First-principles data

HSE06 on r²SCAN geometries run on amorphous InGaZnO4, In atom (with a share of the trapped electrons; neighbours O at 2.14, 2.17, 2.19, 2.21 and 2.24 Å; nearest metal Ga at 2.74 Å; 4.63 Å from the defect) at interstitial H (charge -1; as a hydroxyl; nearest metals Ga at 2.5 Å, Ga at 2.7 Å, In at 2.8 Å, Ga at 3.2 Å and Zn at 3.2 Å) (remark: such values missed their lab check, which had only other elements; a learned potential made the glass; it may ionize in a larger cell; metals trap two of the electrons, and in HSE06 such forms are almost never as stable as charge +1; includes a lasting rearrangement of the glass) finished: quadrupole coupling C_Q of ¹¹⁵In = 180 MHz, field-gradient asymmetry η = 0.74